Compound, Space group, Case, Functional, Remark, G_ball/W [G₀/nm], Conductance per unit cross-section in the ballistic limit [×10¹⁵ S/m²], Conductance per unit cross section relative to bulk in the ballistic limit, "Bulk-normalized conductivity (CRTA, same τ as bulk)", Majority-spin ballistic conductance fraction G_maj/(G_maj + G_min) [%]
hexagonal Co, P6₃/mmc, "freestanding (0001) thin film (t = 0.2 nm), 1 monolayer, 300 K, transport along [11̄00]", r2SCAN on rescaled PBEsol geometries, not checked against measurements, 6.13, 2.38, 2.31, 2.42, 27